## diamond-cubic Ge in #227, nearest-neighbor V_Ge–Sb_Ge pair, at the measured lattice, charge -2, spin 1/2, about Cs symmetry, nucleus: Ge with 4 Ge at 2.45 to 2.46 Å, 4.28 Å from the atom with the most spin, mean of 2 alike
PBEsol on HSE06 geometries results
remark: probably depends on the cell's size; the isotropic part lacks core polarization
a_iso(⁷³Ge): -3.08 MHz
b(⁷³Ge) (hyperfine tensor with A∥ = a + 2b): -1.04 MHz

## rutile GeO₂ in #136, point defect Mo_Ge, charge +1, spin 1/2, about D2h symmetry, nucleus: Ge with 6 O at 1.85 to 1.92 Å, 2.94 Å from the atom with the most spin, mean of 2 alike
PBEsol on HSE06 geometries results
remark: the isotropic part lacks core polarization
a_iso(⁷³Ge): -63.6 MHz
b(⁷³Ge) (hyperfine tensor with A∥ = a + 2b): -0.96 MHz